| compound | symmetry | method | states at the Fermi level [per eV per atom] |
|---|---|---|---|
| Cu₅Ga | R32 | DFT-r2SCAN | 0.28 |
| V₂CrPd₈ | C2/m | DFT-r2SCAN | 0.67 |
| Ag₅Ga₄ | Immm | DFT-r2SCAN | 0.30 |
| Ba₂Ni₅Ge₄ | C2/m | DFT-r2SCAN | 0.60 |